monoclinic HfO2 (P2_1/c, monoclinic), substitutional tin on the hafnium site adjacent to substitutional tantalum on the hafnium site, charge 0, spin 1/2, about C1 symmetry, nucleus: Ta with 7 O at 1.92 to 2.21 Å, part of the defect, 3.45 Å from the atom with the most spin / DFT-HSE06 (remark: this charge is never the stable one) / net spin within the atom's Voronoi cell: 0.087 electrons / s-projected spin magnetization within the atom's PAW sphere: 0.013 electrons / Nd↑ − Nd↓ in the atom's PAW sphere: 0.090 electrons / atomic f spin population ρf (PAW sphere): 0.001 electrons